Q: What does PBE give for CsRbAu2 (Fm-3m)?
A: The calculated band gap Eg is 0.76 eV.

Task: estimate the HSE06 result for copper gallium aluminum selenide (Cu2GaAlSe4) (I-4).
Answer: calculated band gap Eg 1.78 eV
As measured, CuAl0.5Ga0.5Se2 (alloy) has a band gap of 2.21 eV (single crystal, 10 K, from A exciton series, wavelength-modulated reflectivity).

Q: What does HSEsol give for CsSrBi (P4/nmm)?
A: The calculated band gap Eg is 1.36 eV.

Q: What does HSE06 give for Br2 Cl2 Ni1 (P-3m1)?
A: The calculated band gap Eg is 0.99 eV.